Calculations on the reaction MoF6 → MoF5* + F* on Mo(110), with half a layer of O in threefold hollows (2×1) (1.12 nm² cell, gas at 10 Pa) with transition-state theory on rev-vdW-DF2//r2SCAN+rVV10 (remark: this method missed its lab check on sticking probabilities; from a constrained structure, not a true saddle; its electronic state is in doubt; with estimated vibrations) yield a log10 of the reverse rate constant in s⁻¹ at 250 °C of 4.7.

Calculations on tetrakis(ethylmethylamido)hafnium adsorbed on bare NiSi(010) surface, indexed in Pnma with b as the shortest axis (simulation cell cross-section 2.26 nm²) with transition-state theory on rev-vdW-DF2//r2SCAN+rVV10 (remark: not checked against measurements; the slab has a lower form) yield an Ea(molecular desorption, 250 °C) in the Arrhenius rate law of 2.37 eV, a log10 of the molecular desorption rate constant in s⁻¹ at 150 °C of -3.2, a log10 of the molecular desorption rate constant in s⁻¹ at 250 °C of 2.2, a log10 of the molecular desorption rate constant in s⁻¹ at 350 °C of 5.9 and a log10 of the molecular desorption rate constant in s⁻¹ at 450 °C of 8.5.

With r2SCAN+rVV10, we obtain for the reaction CoCp(CO)2 → C7H4CoO2* + H* (by C-H scission; CoCp(CO)2 = dicarbonyl(cyclopentadienyl)cobalt) on bare Cu(111) (0.88 nm² cell) a dTS(C–H) of the bond cleaved in the reaction of 1.63 Å, a lower limit on the imaginary-mode wavenumber at the TS of 1062 cm⁻¹ and a ZPE correction to the transition-state energy, relative to the separated reactants of -0.24 eV.

Calculations on the reaction N-H* + Ir(MeCp)(chd) → N-Ir(MeCp)(chd·H)* (Ir(MeCp)(chd) = (1,3-cyclohexadiene)(methylcyclopentadienyl)iridium) on a-Si₃N₄ with 4.3 NH₂/nm² and 4.3 NH/nm² (at a gas pressure of 10 Pa, in a 1.16 nm² simulation cell) with transition-state theory on ωB97M-V//r2SCAN+rVV10 (remark: r2SCAN+rVV10 missed its lab check on sticking probabilities; its edge-sharing tetrahedra may be unusually reactive; one patch of a glass that a learned potential made; the product can fall back, so it assumes a further step that takes 1 s; the saddle may be that of another motion; the slab has a lower form; with estimated vibrations) yield a log10 of the net turnover frequency in s⁻¹ at 150 °C, neglecting competing reactions of -17.0, a log10 of the net turnover frequency in s⁻¹ at 250 °C, neglecting competing reactions of -16.2, a log10 of the net turnover frequency in s⁻¹ at 350 °C, neglecting competing reactions of -16.1 and a log10 of the net turnover frequency in s⁻¹ at 450 °C, neglecting competing reactions of -16.0.

Calculations on the reaction InMe3 → C3H8In* + H* (by C-H scission, on the surface's metal atoms; InMe3 = trimethylindium) at a full inhibitor layer of butanethiol (bound by BuSH → C4H9S* + ½ H2; 5.6 per nm²), less one molecule per cell, on bare TiN(100) surface (at a gas pressure of 10 Pa, in a 1.78 nm² simulation cell) with transition-state theory on rev-vdW-DF2//r2SCAN+rVV10 (remark: not checked against measurements; from a constrained structure, not a true saddle; its electronic state is in doubt; the final products' energy is unknown; the reference layer relaxed to a lower form; with estimated vibrations) yield a log10 of the net turnover frequency in s⁻¹ at 150 °C, neglecting competing reactions of -29.1, a log10 of the net turnover frequency in s⁻¹ at 250 °C, neglecting competing reactions of -23.9 and a log10 of the net turnover frequency in s⁻¹ at 350 °C, neglecting competing reactions of -20.3.

Calculations on the reaction [C9H17N2]* + Ru(tmm)(CO)3 → [C9H17N2]Ru(tmm)(CO)2* + CO (Ru(tmm)(CO)3 = tricarbonyl(trimethylenemethane)ruthenium) at a full inhibitor layer of 1,3-diisopropylimidazol-2-ylidene (bound by IiPr + H* → C9H17N2*; 0.7 per nm²) on methylated a-SiO₂ slab modeling SiOCH, bearing 2.8 Si-CH₃ groups and 1.4 OH groups per nm² (at a gas pressure of 10 Pa, in a 1.45 nm² simulation cell) with transition-state theory on optB88-vdW//r2SCAN+rVV10 (remark: not checked against measurements; a higher saddle may lie on the way; a product has no bond to the surface, and might desorb; an upper limit; assumes that the by-product leaves freely; from a constrained structure, not a true saddle; one patch of a glass that a learned potential made; the final products' energy is unknown; the slab may have a lower form; with estimated vibrations) yield a log10 of the net turnover frequency in s⁻¹ at 150 °C, neglecting competing reactions of -23.1, a log10 of the net turnover frequency in s⁻¹ at 250 °C, neglecting competing reactions of -18.8 and a log10 of the net turnover frequency in s⁻¹ at 350 °C, neglecting competing reactions of -15.9.

Calculations on H2 adsorbed on wurtzite CoO(0001) with 5.7 bridging OH per nm² (a model of cobalt's native oxide), carrying the product of O-H* + Mo(NtBu)2(NMe2)2 → O-Mo(NtBu)2(NMe2)* + HNMe2 (simulation cell cross-section 1.40 nm²) with rev-vdW-DF2//r2SCAN+rVV10 (remark: not checked against measurements; the reference surface relaxed to a lower form; this method nearly closes the oxide's gap) yield an adsorption energy of the intact molecule, negative when bound of -0.06 eV.

Calculations on the reaction HfCl4 → HfCl3* + Cl* at a full inhibitor layer of trimethoxy(propyl)silane (bound by Si(nPr)(OMe)3 → SiC6H15O3* + ½ H2; 1.4 per nm²) on clean Co(0001) surface (at a gas pressure of 10 Pa, in a 1.47 nm² simulation cell) with transition-state theory on r2SCAN+rVV10 (remark: not checked against measurements; a higher saddle may lie on the way; no saddle was found; the product can fall back, so it assumes a further step that takes 1 s; the products lie above the transition state; with estimated vibrations) yield a log10 of the net turnover frequency in s⁻¹ at 150 °C, neglecting competing reactions of -8.1, a log10 of the net turnover frequency in s⁻¹ at 250 °C, neglecting competing reactions of -6.6 and a log10 of the net turnover frequency in s⁻¹ at 350 °C, neglecting competing reactions of -5.5.

With transition-state theory on r2SCAN+rVV10, we obtain for the reaction C4H9S* → C4H8 + SH* at a full inhibitor layer of butanethiol (bound by BuSH → C4H9S* + ½ H2; 5.4 per nm²) on clean Pt(111) surface (simulation cell cross-section 1.67 nm²) (remark: this method missed its lab check on layers' densities and losses; a higher saddle may lie on the way; the loss may only thin the layer; the reference surface relaxed to a lower form; with estimated vibrations) a log10 of the net turnover frequency in s⁻¹ at 150 °C, neglecting competing reactions of -6.7, a log10 of the net turnover frequency in s⁻¹ at 250 °C, neglecting competing reactions of -3.0, a log10 of the net turnover frequency in s⁻¹ at 350 °C, neglecting competing reactions of -0.4 and a log10 of the net turnover frequency in s⁻¹ at 450 °C, neglecting competing reactions of 1.4.

With r2SCAN+rVV10, we obtain for the reaction Ru(PhEt)(Et-chd) → Ru(PhEt)* + Et-chd (Ru(PhEt)(Et-chd) = (1-ethyl-1,4-cyclohexadiene)(ethylbenzene)ruthenium) on bare amorphous Al₂O₃ surface (simulation cell cross-section 1.11 nm²) (remark: not checked against measurements; one patch of a glass that a learned potential made) a reaction energy to the adsorbed products, relative to the separated reactants of -0.68 eV and a ΔE, separated reactants → separated products of 0.25 eV.

Calculations on the reaction Hf(NMe2)4 → HfC8H24N4(H)* (in which the surface's O-H bond parts, with what it took from the surface in brackets; Hf(NMe2)4 = tetrakis(dimethylamido)hafnium) at a full inhibitor layer of FC6H4NH2 (bound by FC6H4NH2 + OH* → C6H5NF* + H2O; 3.3 per nm²), less one molecule per cell, on amorphous HfO₂ with 6.7×10¹⁴ OH/cm² (at a gas pressure of 10 Pa, in a 1.19 nm² simulation cell) with transition-state theory on ωB97M-V//r2SCAN+rVV10 (remark: not checked against measurements; from a constrained structure, not a true saddle; one patch of a glass that a learned potential made; the product can fall back, so it assumes a further step that takes 1 s; with estimated vibrations) yield a log10 of the net turnover frequency in s⁻¹ at 150 °C, neglecting competing reactions of -3.2, a log10 of the net turnover frequency in s⁻¹ at 250 °C, neglecting competing reactions of -6.5 and a log10 of the net turnover frequency in s⁻¹ at 350 °C, neglecting competing reactions of -8.8.

Calculations on dicobalt hexacarbonyl tert-butylacetylene adsorbed on clean Ru(0001) surface (simulation cell cross-section 1.01 nm²) with r2SCAN+rVV10 (remark: the adsorbed molecule has a nearly broken bond) yield a closest approach of the molecule's Co to any surface Ru atom of 2.58 Å.